DFT results

compound	space group	case	functional	remark	result	observed
Rh2O3(II)-type alumina	-	-	MACE-MPA-0 (machine-learned potential)	-	bulk modulus B_0 236 GPa	Al2O3 (sapphire, R-3c): bulk modulus = 252 GPa (298 K)
Al3NSb2	P3m1, No. 156	-3.6% isotropic strain within the (0001) plane	PBE	-	out-of-plane strain ε_⊥ for the (0001) orientation 2.525 %	-
Cu2O	R-3m	-1.2% uniaxial strain along [1-100]	PET-OMAD-S (machine-learned potential)	-	total energy per atom referenced to zero strain 0.028 meV atom⁻¹; tension-positive uniaxial stress -0.045 GPa	-
cubic perovskite SrNbO3	-	-	PBEsol	-	bulk modulus B_0 190 GPa	-
AgIn	P-6m2, No. 187	+1.5% isotropic strain within the (0001) plane	r²SCAN+rVV10	-	mean density of states in a window of roughly ±0.2 eV centred on E_F 0.280 states/eV per atom; average band velocity magnitude at E_F 11.81 10⁵ m/s; average in-plane normal stress (+ tensile, − compressive) 1.640 GPa	-
LiNbO3-type MgTiO3	R3c	-	PBEsol	-	formation energy per atom -3.06 eV/atom	MgTiO3 (trigonal, R-3): formation enthalpy = -3.2598 eV/atom (298 K)
calcite-type iron carbonate	-	magnetic moments reversed on every other (0001) plane	PBEsol	-	mean density of states in a window of roughly ±0.4 eV centred on E_F 0.740 states/eV per atom; maximum local spin moment 3.331 Bohr magnetons; total energy with respect to the ferromagnetically initialised solution 27.10 meV per Fe atom	FeCO3 (calcite type, R-3c): ordered moment = 5 μB (for Fe, neutron diffraction)
calcium orthogermanate	P63mc, No. 186	-	PBEsol	-	calculated smallest direct gap 2.897 eV	-
anatase-type tin dioxide	-	-	PBEsol	-	ΔE relative to P6222 -413.2 meV atom⁻¹	-
Cd4P2Se	P-6m2, No. 187	at the lattice parameters of Cd4As2Se	r²SCAN	-	mean density of states in a window of roughly ±0.2 eV centred on E_F 0.056 states/eV per atom	-
PbSc2NbO6	R32, No. 155	-	PBE	-	ρ_calc 6.061 g cm⁻³; nearest-neighbor distance averaged over all atoms 2.022 Å; a 5.720 Å; lattice constant c 14.10 Å; average distance from the Pb site to its 3 nearest neighbors 2.412 Å	-
K4HF3	P4/mmm, No. 123	-	PBE+D3	-	bulk modulus B_0 25 GPa	-
low-temperature lithium arsenate	-	uniaxial strain ∥ [001]: +2.4%, transverse dimensions constant	PBEsol	-	CBM effective mass 0.60 m_0	-
Li6ZnCl8	Fm-3m, No. 225	-	LDA	without LO-TO splitting	highest phonon wavenumber at q = 0 (without LO–TO splitting) 417 cm-1	-
c-boron nitride	-	+2% isotropic strain within the (001) plane	PBE+D4	-	static dielectric constant κ 7.1	unstrained BN (zincblende, F-43m): static permittivity = 7.1
WP2	Cmc21	-	PBE	-	formation energy per atom -0.40 eV/atom	-
Sn2Si3C5	P3m1, No. 156	-	PBE	-	CBM effective mass 0.40 m_0	-
Ba2ZrSnO6	P4/mmm	-	SevenNet-0 (machine-learned potential)	without LO-TO splitting	highest phonon wavenumber at q = 0 (without LO–TO splitting) 708 cm-1	-
ScGaO3	P63/mmc	-1.2% biaxial strain in the (11-20) plane	r²SCAN	-	a 3.266 Å; lattice constant c 11.61 Å; ρ_calc 4.975 g cm⁻³; nearest-neighbor distance averaged over all atoms 1.953 Å; shortest Ga–neighbor distance in the first coordination shell 1.893 Å; distance from Ga to its farthest first-shell neighbor 1.931 Å	-
Hg5SeTe4	I-4	-	Stillinger-Weber (force field)	-	c44 18.39 GPa	-
VTi3O8	C222, No. 21	-	PBE	-	formation energy per atom -2.85 eV/atom	-
Mg3ZnSe4	P3m1	-	LDA	-	reciprocal of the direction-averaged inverse hole effective mass 0.413 m_0; shear modulus (VRH average) 17.66 GPa; VRH Young's modulus 47.88 GPa; c11 80.43 GPa; c12 45.08 GPa	-
HfZrSn2Se8	-	isolated sheet, strained +3% along both in-plane axes	LDA	-	work function 6.19 eV	-
ZrNi6Si6	P6/mmm, No. 191	-	PBEsol	-	formation energy per atom -0.66 eV/atom	-
NbWSe4	C2/m, No. 12	+1% isotropic strain within the (100) plane	PBE+D3(BJ)	-	mean atomic volume 20.8 Å3/atom	-
AgFeF4	Cmmm, No. 65	-1.5% strain applied along the [100] axis	HSE03	-	maximum local spin moment 4.312 Bohr magnetons	-
CoFe	C2/m, No. 12	uniaxial strain ∥ [010]: +4.5%, transverse dimensions constant	PBE	-	nearest-neighbor distance averaged over all atoms 2.447 Å; shortest Co–neighbor distance in the first coordination shell 2.434 Å; distance from Co to its farthest first-shell neighbor 2.530 Å	-
In2Ga4Se3S3	-	isolated sheet, uniaxial ε = +1.5% along the shortest lattice translation	MACE-MPA-0 (machine-learned potential)	-	total energy per atom referenced to zero strain 1.341 meV atom⁻¹; uniaxial membrane stress (negative in compression) 0.886 N/m	-
GeSi3C6	R3m, No. 160	pressure: 1 GPa	GFN1-xTB (tight binding)	-	mean density of states in a window of roughly ±0.2 eV centred on E_F 0.162 states/eV per atom	-
MgSnO2	P4mm, No. 99	-	PET-OMat-S+D3(BJ) (machine-learned potential)	-	mean atomic volume 16.6 Å3/atom	-
NbV3O8	Cm, No. 8	ferromagnetic order	PBEsol	-	a 12.03 Å; b 3.775 Å; lattice constant c 6.471 Å; ρ_calc 4.408 g cm⁻³; nearest-neighbor distance averaged over all atoms 1.844 Å; angle between the a and c axes of the conventional cell 106.6 degrees	-
LiAuSn2	P-3m1	-0.5% uniaxial strain along [0001]	PBEsol	-	mean density of states in a window of roughly ±0.2 eV centred on E_F 0.353 states/eV per atom; average band velocity magnitude at E_F 9.865 10⁵ m/s; total energy per atom referenced to zero strain 0.097 meV atom⁻¹; tension-positive uniaxial stress -0.295 GPa	-